Relaxed structures from a DFT study of interstitial O near the interface of amorphous HfO2 on amorphous InGaZnO4

They can include metastable forms and reference structures, such as a clean host or a free molecule. Learned potentials proposed many of the starting structures, and made any amorphous part.

A periodic cell (Ga40Hf80In40O321Zn40), relaxed in HSE06:
521
Lattice="11 11 0 -11 11 0 0 0 26.3517" pbc="T T T"
O 2.447 11.989 0.016
O 7.912 12.068 0.046
O -4.932 8.43 0.116
O 6.075 8.4 0.101
O -3.117 12.069 0.073
In -9.285 9.352 0.245
O 4.409 5.649 0.415
In 1.68 9.058 0.376
O 4.363 16.779 0.428
O -5.814 11.113 0.477
O 5.134 11.084 0.462
O 3.494 8.221 0.647
Ga 0.834 4.314 0.701
O -7.565 8.323 0.661
Ga 0.887 15.377 0.725
In -1.4 2.075 0.919
O -0.651 5.551 0.868
In -1.466 13.192 0.878
O -0.589 16.655 0.912
Zn -5.758 13.041 1.008
Zn 5.137 13.021 1.015
O 0.185 19.015 1.127
O 0.117 7.895 1.192
O -3.332 9.797 1.533
O 7.661 9.792 1.498
Zn -4.047 7.453 1.577
Zn 6.974 7.497 1.595
O -3.829 5.391 1.664
O -3.815 16.434 1.686
In -6.14 9.586 1.81
In 4.836 9.564 1.812
O 0.761 10.267 1.845
In -1.306 9.526 1.877
O -10.251 10.318 1.872
In -9.095 12.045 1.913
In -1.303 20.554 1.886
O 0.731 2.819 1.976
O 1.845 5.353 1.951
Zn 7.248 11.606 2.02
O 0.757 13.911 2.024
O 1.852 16.404 1.995
Zn -3.712 11.612 2.071
In 1.799 12.082 2.103
Ga -2.02 5.483 2.223
In 3.679 6.557 2.152
O -7.349 13.169 2.206
Ga -2.003 16.534 2.223
In 3.624 17.646 2.187
O -2.259 7.414 2.342
O 3.619 13.164 2.294
O -2.229 18.463 2.33
O -4.388 13.433 2.377
O 6.562 13.4 2.384
Ga 0.662 6.712 2.52
Ga 0.634 17.794 2.461
O -1.771 14.7 2.636
O -1.789 3.642 2.655
O -1.734 11.918 2.679
O 9.247 11.851 2.664
O 5.345 7.745 2.779
O -5.653 7.764 2.776
O 3.197 10.427 2.846
O -7.78 10.461 2.827
Zn 2.95 3.79 2.899
Zn 2.942 14.824 2.923
Zn -4.792 15.228 2.927
Zn 6.155 15.206 2.883
O 2.008 7.821 3.045
O 1.975 18.851 3.111
O 5.856 10.829 3.386
O -5.138 10.859 3.4
O 4.505 4.902 3.472
O 4.502 15.933 3.477
Ga -9.35 9.639 3.575
Ga 1.64 9.583 3.584
O -0.54 16.958 3.649
O -0.543 5.893 3.651
Zn -6.753 11.947 3.715
Zn 4.253 11.917 3.729
In 0.082 3.808 3.793
Zn 8.097 13.437 3.836
Zn -2.831 13.465 3.839
In 0.086 14.894 3.816
O -0.714 9.28 3.93
O -0.727 20.3 3.941
O -9.779 11.617 4.11
O 1.19 11.584 4.132
O -3.361 5.971 4.543
In -1.919 7.584 4.52
O -3.361 16.99 4.541
In -1.909 18.605 4.53
O 1.976 4.027 4.567
In -0.839 11.353 4.614
In 10.188 11.37 4.606
O 1.981 15.033 4.613
In -5.226 7.165 4.73
In 5.762 7.177 4.746
Ga 6.834 10.372 4.844
Ga -4.178 10.367 4.858
O 3.651 6.835 4.968
O -3.743 8.634 4.994
O 7.256 8.638 4.992
O -4.211 14.27 5.039
O 3.668 17.863 4.959
O 6.75 14.255 5.059
O -0.787 2.616 5.212
O 8.164 11.665 5.236
O -0.798 13.646 5.195
O -2.837 11.647 5.257
O -8.936 9.449 5.432
O 2.032 9.4 5.434
O -7.26 12.719 5.403
O 3.722 12.652 5.427
In 3.609 4.836 5.555
In 3.614 15.872 5.564
Ga -3.768 4.802 5.902
Ga -3.753 15.816 5.9
Ga -8.005 8.041 6.146
In -8.984 11.622 6.095
In 2.004 11.593 6.117
Zn 5.408 13.145 6.086
Zn -5.561 13.157 6.067
Ga 2.988 8.011 6.163
O -5.382 5.618 6.315
O -5.039 11.083 6.336
O 5.968 11.073 6.328
O -5.381 16.606 6.31
O -1.103 7.486 6.46
O -0.052 10.732 6.507
O -1.104 18.499 6.473
O -0.047 21.736 6.504
O -6.265 8.482 6.748
O 4.738 8.466 6.731
Zn 0.359 8.777 6.775
Zn 0.367 19.79 6.765
Ga -0.374 14.043 6.946
Ga -0.374 3.038 6.956
Ga -3.273 11.964 7.101
Ga 7.725 11.966 7.088
O 0.05 4.753 7.44
O -2.693 4.884 7.404
O 1.797 7.423 7.408
O 0.056 15.757 7.436
O -2.684 15.891 7.404
O 1.8 18.43 7.38
Ga 4.867 10.137 7.475
Ga -6.138 10.151 7.488
O 0.993 1.913 7.607
O 3.27 4.507 7.571
Ga -1.262 6.08 7.589
O 0.986 12.91 7.607
O 3.276 15.514 7.575
Ga -1.252 17.087 7.591
Zn -5.458 6.972 7.734
Zn 5.543 6.956 7.732
O -7.878 10.719 7.712
O 3.118 10.677 7.707
O -4.531 13.24 7.711
O 6.46 13.229 7.716
O -1.819 2.159 7.773
O -1.813 13.16 7.771
Zn 1.72 5.601 8.108
O -2.556 10.586 8.088
O 8.44 10.585 8.074
Zn 1.727 16.613 8.098
In -0.62 11.378 8.445
In 10.378 11.373 8.436
O -3.826 7.285 8.701
O 7.17 7.283 8.699
O 0.574 9.526 8.843
O 0.58 20.53 8.841
In -3.213 3.45 8.932
In -3.207 14.456 8.93
O 5.735 10.404 9.041
O -5.26 10.414 9.051
Zn 2.024 2.255 9.165
Zn 2.02 13.262 9.163
Ga 4.19 4.533 9.257
O 4.492 6.431 9.261
O -0.775 6.658 9.332
In -3.457 9.193 9.28
In 7.541 9.193 9.272
Ga -8.643 9.996 9.262
Ga 2.354 9.984 9.268
Ga 4.189 15.537 9.262
O 4.497 17.437 9.265
O -0.766 17.662 9.333
Zn -5.504 12.393 9.457
Zn 5.493 12.384 9.455
O -7.072 13.685 9.55
O 3.924 13.684 9.548
O -7.381 8.906 10.011
O 3.616 8.898 10.02
O -4.905 15.482 9.997
O 6.093 15.482 10
O 2.382 5.392 10.113
Ga -0.121 8.315 10.068
O 2.386 16.398 10.112
Ga -0.117 19.322 10.067
O -8.855 11.467 10.285
O 2.137 11.466 10.275
O -3.83 12.961 10.292
O 7.163 12.958 10.295
O -0.919 11.905 10.403
O 10.081 11.904 10.394
Ga 3.14 7.129 10.547
Ga 3.145 18.136 10.547
O -2.014 3.96 10.616
In -4.687 6.597 10.554
In 6.311 6.596 10.553
O -1.74 9.011 10.604
O -2.003 14.961 10.609
O -1.742 20.012 10.596
Ga -1.398 5.684 10.789
Ga -1.393 16.687 10.787
O 1.348 2.751 10.946
O 1.348 13.754 10.945
O 1.373 7.893 11.069
O -4.534 8.773 11.09
O 6.465 8.77 11.085
Ga -6.099 9.841 11.106
Ga 4.899 9.833 11.111
O 1.378 18.899 11.064
O -5.975 11.669 11.304
O 5.015 11.66 11.296
In -2.681 11.682 11.38
In 8.323 11.683 11.377
Ga 1.689 4.404 11.636
O -2.843 6.434 11.618
Zn -10.363 11.623 11.554
Zn 0.638 11.613 11.559
In -7.625 12.847 11.572
In 3.372 12.845 11.568
Ga 1.694 15.407 11.633
O -2.842 17.432 11.613
Zn -4.23 14.363 11.699
Zn 6.773 14.368 11.7
O -0.019 5.206 11.903
O -6.467 6.733 11.871
O 4.529 6.73 11.867
O -0.013 16.208 11.899
O 3.48 14.917 12.148
O 3.475 3.917 12.152
In -1.148 3.25 12.482
In -2.422 8.451 12.545
In -1.141 14.246 12.471
In -2.426 19.453 12.537
O 0.283 9.952 12.566
O 0.279 20.956 12.556
O -6.769 9.419 12.789
O 4.23 9.416 12.796
Ga 4.447 5.226 12.889
O -3.068 13.179 12.896
O 7.931 13.18 12.896
Ga 4.451 16.225 12.889
Ga 1.043 19.332 12.95
Ga 1.041 8.326 12.957
O -2.926 10.511 13.014
O 8.066 10.511 13.007
O -4.83 15.533 13.146
O -0.225 1.576 13.189
O -0.226 12.571 13.19
O 6.175 15.537 13.15
O -8.363 12.03 13.321
O 2.633 12.025 13.317
O -0.621 18.49 13.339
O 2 6.707 13.448
O -0.622 7.487 13.351
O 2.002 17.709 13.437
Zn -5.472 8.279 13.502
Zn 5.527 8.279 13.511
O 1.159 3.926 13.591
O 1.16 14.923 13.586
Zn -3.253 5.807 13.72
Zn -3.255 16.802 13.709
O -3.771 7.646 13.84
O 7.227 7.641 13.831
O -1.616 4.62 13.993
Zn -0.712 10.73 13.96
Zn 10.289 10.731 13.953
O -1.615 15.616 13.981
Hf 0.221 5.735 14.129
Zn -7.735 10.334 14.144
Zn 3.26 10.331 14.149
Hf 0.222 16.737 14.115
Hf 1.432 2.132 14.467
Hf 1.428 13.13 14.463
Hf -3.572 11.978 14.631
Hf 7.423 11.978 14.627
O 4.252 5.527 14.714
O 1.839 8.862 14.743
O 4.253 16.526 14.713
O 1.843 19.867 14.729
O -5.34 13.266 15.079
O 5.657 13.27 15.078
Hf 2.982 7.151 15.266
O -6.282 8.216 15.33
O 4.711 8.218 15.335
Hf 2.985 18.155 15.255
O -2.028 10.898 15.386
O 8.97 10.898 15.375
Hf -5.337 15.245 15.399
Hf 5.666 15.249 15.402
O -10.328 11.327 15.504
O 0.669 11.322 15.514
O -3.657 5.203 15.671
O -4.904 10.837 15.722
O 6.091 10.84 15.72
O -2.557 13.365 15.718
O 8.44 13.367 15.711
O -3.659 16.197 15.658
O 1.646 5.677 15.823
O -8.12 13.626 15.845
O 2.877 13.627 15.84
O 1.643 16.683 15.805
O 0.101 2.801 15.932
O -0.797 6.019 15.912
O 0.101 13.796 15.93
O -0.801 17.023 15.897
O -7.65 10.747 16.052
O 3.348 10.75 16.054
Hf -1.814 4.279 16.195
Hf -1.815 15.281 16.181
Hf -6.469 12.265 16.527
Hf 4.524 12.271 16.525
Hf -0.994 1.167 16.563
Hf -0.993 12.165 16.576
Hf -9.68 9.747 16.709
Hf 1.312 9.742 16.718
Hf -5.149 9.042 16.78
Hf 5.842 9.048 16.782
O 7.516 8.055 16.926
O -3.472 8.057 16.951
O 2.402 7.864 17.139
O -0.191 8.264 17.144
O 2.406 18.869 17.124
O -0.189 19.269 17.117
O -5.609 15.289 17.334
O 5.389 15.291 17.335
Hf 0.6 6.413 17.446
Hf 0.599 17.419 17.424
Hf 1.771 3.359 17.481
Hf 1.764 14.355 17.474
O -0.117 15.348 17.638
O -0.111 4.346 17.65
O -0.515 10.609 17.816
O 10.494 10.612 17.798
O -5.895 7.416 17.913
O 5.099 7.42 17.916
O -2.69 15.628 17.947
O -2.685 4.627 17.959
O -5.145 12.469 18.039
O 5.856 12.48 18.035
Hf -1.952 19.759 18.123
Hf -4.241 6.116 18.161
Hf -1.945 8.76 18.158
Hf -4.253 17.116 18.155
O -1.66 1.978 18.287
O -8.735 10.27 18.348
O -1.66 12.98 18.302
O -7.52 13.286 18.256
O 3.474 13.288 18.251
O 2.262 10.266 18.351
O -5.884 9.927 18.517
O 5.103 9.932 18.518
O 7.963 10.405 18.542
O 2.105 16.159 18.529
O 2.106 5.154 18.552
O -3.027 10.409 18.579
O 1.035 12.984 18.649
O 1.042 1.994 18.662
Hf -7.443 8.513 19.01
Hf 3.541 8.509 19.014
Hf -5.773 14.209 19.147
Hf 5.22 14.219 19.146
O -2.866 7.19 19.218
O -2.866 18.193 19.189
Hf -1.157 3.764 19.299
O -0.402 6.142 19.325
Hf -1.174 14.78 19.285
O -0.405 17.155 19.3
Hf 9.688 11.403 19.63
O -5.151 5.295 19.697
O 1.672 7.779 19.703
Hf 6.319 11.26 19.735
Hf -1.316 11.417 19.65
Hf -8.431 11.847 19.679
Hf 2.558 11.847 19.68
O -5.156 16.293 19.694
O 1.68 18.784 19.677
Hf -4.671 11.252 19.761
O -1.007 19.999 19.948
O -1.005 8.986 19.987
O -4.155 13.488 20.165
O 6.837 13.513 20.176
Hf 1.388 5.775 20.379
O -6.435 12.271 20.366
O 4.559 12.281 20.356
Hf 1.387 16.784 20.351
O -2.352 4.762 20.531
O -2.366 15.773 20.523
O -7.986 9.93 20.609
O 2.992 9.926 20.621
O -10.46 11.175 20.605
O 0.532 11.181 20.608
O -1.268 2.181 20.725
O 0.425 4.04 20.727
O -6.728 7.606 20.655
O 4.267 7.6 20.653
O 0.42 15.056 20.686
O -1.306 13.216 20.756
O -6.816 14.821 20.785
O 4.166 14.844 20.775
Hf -1.733 6.667 20.918
O -2.869 11.174 20.942
O 8.118 11.169 20.906
Hf -1.731 17.676 20.893
Hf 0.812 20.129 21.024
Hf 0.811 9.136 21.059
O -4.985 9.927 21.45
O 6.007 9.914 21.422
O -8.715 12.999 21.382
O 2.272 13.015 21.367
Hf 4.686 5.714 21.586
Hf 4.673 16.729 21.583
Hf -3.476 3.562 21.738
Hf -3.453 14.526 21.731
O 0.172 18.04 21.722
O 0.167 7.022 21.759
O -3.075 18.823 21.836
Hf 0.393 2.229 21.859
O -3.041 7.835 21.885
Hf 0.381 13.276 21.858
O 2.557 5.933 21.985
O 2.548 16.938 21.966
Hf -6.79 9.237 22.246
Hf 4.216 9.209 22.233
O -4.489 5.227 22.273
Hf -6.86 13.331 22.312
Hf 4.122 13.351 22.301
O -4.468 16.189 22.27
Hf -3.045 9.784 22.416
Hf 7.917 9.768 22.365
O 2.092 8.684 22.626
O -0.879 9.568 22.609
O 2.088 19.698 22.593
O -0.916 20.545 22.554
O -6.946 11.239 22.843
O 4.079 11.233 22.809
O -2.024 16.651 22.831
O -2.059 5.608 22.856
O -4.825 13.417 22.878
O 6.169 13.443 22.896
O 5.124 7.344 23.05
O -5.89 7.407 23.081
O -2.247 2.85 23.189
O 4.163 4.285 23.202
O 4.157 15.305 23.194
O -2.293 13.918 23.273
O 0.615 0.805 23.444
O 0.536 11.897 23.429
Hf 1.541 17.972 23.428
O 0.417 3.373 23.52
Hf 1.528 6.955 23.462
O 0.386 14.473 23.489
Hf -3.726 17.713 23.529
Hf -3.759 6.734 23.557
O 8.526 11.111 23.991
O -3.728 8.772 24.122
O 7.271 8.751 24.091
O -2.443 11.098 24.054
O 3.213 13.114 24.214
Hf -1.304 4.384 24.305
O -7.732 13.126 24.3
O 4.127 9.255 24.425
Hf -0.533 10.434 24.417
Hf -1.324 15.462 24.351
Hf -0.587 21.401 24.353
O -7.016 9.288 24.493
Hf 7.366 12.96 24.529
O 0.095 5.969 24.601
O -4.853 11.308 24.579
O 6.145 11.308 24.575
Hf -3.679 13 24.585
O 0.109 17.051 24.591
O 2.974 6.349 24.703
O 2.971 17.386 24.673
Hf 4.145 11.252 24.81
O -5.124 5.858 24.885
O 0.613 8.528 24.919
Hf -6.851 11.251 24.871
O -5.066 16.853 24.873
O 0.629 19.649 24.893
Hf 1.205 2.042 24.993
Hf 1.166 13.161 24.961
Hf 3.975 4.331 25.162
O -2.53 6.387 25.242
Hf 3.998 15.407 25.159
O -2.467 17.329 25.229
Hf 4.632 7.417 25.26
Hf -6.412 7.456 25.317
O -2.819 3.631 25.484
O 2.169 10.808 25.581
O -2.767 14.607 25.624
O -5.443 14.067 25.726
Hf -3.682 10.032 25.789
Hf 7.289 10.005 25.764
O 5.489 14.1 25.788
O -0.178 0.759 25.916
O -0.3 3.286 25.921
Hf -0.864 7.229 25.854
O -1.651 9.255 25.927
O -0.225 11.895 25.912
O -0.266 14.415 25.934
Hf -0.831 18.294 25.854
O -1.7 20.241 25.865
O 2.221 3.688 25.988
O 2.24 14.789 25.953
O -8.604 11.393 26.12
Zn -4.199 4.772 26.225
Zn -4.188 15.8 26.252
